First-principles data

Q: What does DFT-r2SCAN give for Pd segregated at the Σ5 (310)[001] symmetric tilt grain boundary in fcc Ir (substituting for Ir 0.6 Å from the boundary plane, one solute atom per 0.94 nm²) (remark: this method missed its lab check)?
A: The ΔE_seg (bulk Ir substitutional reference, negative = exothermic segregation) is -0.10 eV.